Simulation summary

gadolinium gallium oxide Gd3GaO6 (Cm) | r2SCAN | conduction-band effective mass: 0.43 m_0
yttrium scandium indium nitride YScIn2N4 (I-4m2) | r2SCAN | conduction-band effective mass: 0.21 m_0
Sb2GaN2As (P3m1) | HSE06 | conduction-band effective mass: 0.50 m_0
ordered SnS1.25Se0.75 (P3m1) | BEEF-vdW (remark: doubtful: it relaxed to a cell whose proportions differ from the given one's by over 8%) | conduction-band effective mass: 0.58 m_0
lanthanum thallium sulfide LaTlS2 (R3m) | PBEsol | conduction-band effective mass: 1.44 m_0
K4H3Br (Pmmm) | r2SCAN | conduction-band effective mass: 0.53 m_0
Cu4SnSiS6 (Cm) | PBEsol (remark: doubtful: the gap is so narrow that the bands may be inverted) | conduction-band effective mass: 0.12 m_0
Cd2Be3STe4 (R3m) | PBEsol | conduction-band effective mass: 0.19 m_0
Sr6Bi3IBr2 (C2/m) | HISS | conduction-band effective mass: 0.21 m_0
PtSn2S5Se (P3m1) | HSE06+D3(BJ) | conduction-band effective mass: 0.46 m_0
HgZn3Se2Te2 (Cm) | r2SCAN | conduction-band effective mass: 0.08 m_0
Li2CN2 (I4/mmm) | r2SCAN | conduction-band effective mass: 0.73 m_0
Cs2KInCl4 (P2/m) | PBEsol | conduction-band effective mass: 0.63 m_0
RbCa2Cl5 (Immm) | r2SCAN | conduction-band effective mass: 0.94 m_0
InAu2AsSe4 (P1) | PBEsol | conduction-band effective mass: 0.34 m_0
potassium magnesium zinc fluoride K2MgZnF6 (Fm-3m) | WC | conduction-band effective mass: 0.52 m_0
Cs2TiCl4Br2 (C2/m) | LDA (remark: doubtful) | conduction-band effective mass: 2.70 m_0
MgSbO3 (R-3) | LDA | conduction-band effective mass: 0.75 m_0
sodium lithium hafnium fluoride NaLiHfF6 (P312) | mTASK (remark: doubtful) | conduction-band effective mass: 8.22 m_0
strontium calcium magnesium telluride SrCaMgTe3 (C2/c) | AK13 (remark: doubtful) | conduction-band effective mass: 0.48 m_0
rubidium potassium gold arsenide RbKAuAs (Ama2) | r²SCAN+D4 | conduction-band effective mass: 0.36 m_0
CaP2O6 (C2/m) | optPBE-vdW | conduction-band effective mass: 0.52 m_0
Zn2GeSiP4 (I-4) | PBEsol | conduction-band effective mass: 0.48 m_0
barium titanium niobium oxide BaTiNb2O8 (P-3m1) | MS0 | conduction-band effective mass: 1.18 m_0
Sr2CdO3 (I4/mmm) | r2SCAN | conduction-band effective mass: 0.34 m_0
MgAl2GeN4 (I-42m) | r2SCAN | conduction-band effective mass: 0.34 m_0
K2CaH3F (Immm) | AK13 | conduction-band effective mass: 1.71 m_0
Hg3ZnSeTe3 (Pmm2) | HISS | conduction-band effective mass: 0.05 m_0
ordered In0.8Al0.2P (Imm2) | PBEsol | conduction-band effective mass: 0.08 m_0
Mg2Zn2STe2Se (Pm) | PBEsol | conduction-band effective mass: 0.15 m_0
CaGa2SiP4 (I-42m) | r2SCAN | conduction-band effective mass: 0.14 m_0
C3BrN (P21/m) | LDA (remark: doubtful: it relaxed to a cell whose proportions differ from the given one's by over 8%) | conduction-band effective mass: 0.77 m_0